Calculated properties

| Crystal | Space group | System | Functional | Result |
|---|---|---|---|---|
| AgCd2InS4 | I-42m, tetragonal | -3% biaxial strain parallel to (001) | PET-OMat-S (machine-learned potential) | frequency of the lowest Γ-point optical mode (negative values denote imaginary frequencies) 38.94 cm-1 |
| PdSe2 (palladium diselenide) | P2_1/c, monoclinic | -1% biaxial strain parallel to (001) | optB88-vdW | frequency of the lowest Γ-point optical mode (negative values denote imaginary frequencies) 66.16 cm-1 |
| BaMg2Cu2 | I4/mmm | -1.5% uniaxial strain along [001] | r2SCAN meta-GGA | frequency of the lowest Γ-point optical mode (negative values denote imaginary frequencies) 93.40 cm-1 |
| GeO2 (germanium dioxide) | I4/m, tetragonal | - | HSE06 hybrid DFT | frequency of the lowest Γ-point optical mode (negative values denote imaginary frequencies) 142.8 cm-1 |
| AgZn2GaSe4 | I-42m, tetragonal | uniaxially strained by +2.4% along [110] | PET-OMat-S+D3(BJ) (machine-learned potential) | frequency of the lowest Γ-point optical mode (negative values denote imaginary frequencies) 38.54 cm-1 |
| Ba2PbF6 | Immm, orthorhombic | +0.8% biaxial strain parallel to (010) | HSE06 hybrid DFT | frequency of the lowest Γ-point optical mode (negative values denote imaginary frequencies) -40.82 cm-1 |
| MgGeN2 (magnesium germanium nitride) | I-42d, tetragonal | - | DFT (PBEsol) | frequency of the lowest Γ-point optical mode (negative values denote imaginary frequencies) 249.5 cm-1; mean electronic dielectric constant ε∞ 5.098; average lattice thermal conductivity at 300 K 59.81 W/(m·K); in-plane (⊥ c) lattice thermal conductivity at 300 K 58.91 W/(m·K); c-axis lattice thermal conductivity at 300 K 61.62 W/(m·K); κl,avg (300 K, no isotope scattering) 66.28 W/(m·K) |
| Sc4SnO8 | C2/m, monoclinic | - | r2SCAN meta-GGA | frequency of the lowest Γ-point optical mode (negative values denote imaginary frequencies) 100.4 cm-1; mean electronic dielectric constant ε∞ 4.019; long-wavelength index of refraction (isotropic average) 2.005 |